Computed values

| formula | space group | case | method | remark | result |
|---|---|---|---|---|---|
| MgCd$_{2}$HgS$_{4}$ | I$\bar{4}$2m | under uniaxial strain of -0.8% in the [100] direction | r2SCAN meta-GGA | - | harmonic mean of the directional hole effective masses 0.417 mₑ; median energy of optical transitions 6.100 eV; strain energy E$_{s}$ 0.156 meV per atom; stress along the uniaxial loading direction (positive for tension) -0.206 GPa |
| RbCaCO$_{3}$F | P$\bar{6}$m2 | - | r2SCAN+D3(BJ) | doubtful: it includes the strain energy of another functional's geometry | heat of formation -2.65 eV per atom |
| Ba2Au6In | Fm-3m | - | MS2 | doubtful: it includes the strain energy of another functional's geometry | heat of formation -0.47 eV per atom |
| CuAu-I ordered In$_{0.5}$Ga$_{0.5}$As | - | - | evGW@r2SCAN | - | strong-absorption onset (α = 10 μm⁻¹) 2.197 eV; reflectance R at λ = 589 nm 34.78 %; refractive index at 589 nm 3.834; optical constant k at λ = 589 nm 0.388; refractive index at 193 nm 1.812; optical constant k at λ = 193 nm 2.735 |
| B1 CrC | - | (001) plane strained biaxially by -3%, remaining dimensions unchanged | DFT (PBEsol) | - | calculated bandgap energy 0.00 eV |
| C5H5BrClN | Pca21 | - | rVV10 | - | conduction-band effective mass 3.42 mₑ |
| Zr$_{5}$TaGe$_{4}$ | P4/m | -1% isotropic strain within the (001) plane | rVV10 | doubtful: the k-mesh, or the interpolation on it, may be too coarse | D(E) averaged from about 0.2 eV below to about 0.2 eV above E$_{F}$ 0.675 states/eV per atom |
| Sr6TaS8 | Fm-3m | - | r2SCAN meta-GGA | - | ρ 3.826 g/cc; mean nearest-neighbour distance 2.769 angstrom; cell parameter a 11.87 angstrom; average distance from the S site to the atoms in its nearest-neighbour shell 2.826 angstrom |
| Mo$_{4}$MnGaSe$_{8}$ | F$\bar{4}$3m | - | BEEF-vdW | - | D(E) averaged from about 0.4 eV below to about 0.4 eV above E$_{F}$ 0.406 states/eV per atom; spin polarization near the Fermi level -77.72 %; highest spin magnetic moment among all atomic sites 2.794 Bohr magnetons |
| TiSn$_{3}$S$_{4}$Te$_{4}$ | C2 | +1.5% isotropic strain within the (100) plane | DFT (PBEsol) | - | volume per atom 27.0 Å³/atom |
| ordered Sn$_{0.8}$Ge$_{0.2}$Te | I4 | +3% isotropic strain within the (001) plane | GLLB-SC | - | calculated lowest direct band-gap energy E$_{dir}$ 1.040 eV |
| Fe$_{4}$Pt$_{2}$Au$_{3}$ | Imm2 | - | EAM (force field) | - | min. optical phonon freq. at Γ (imag. as negative) 62.23 1/cm |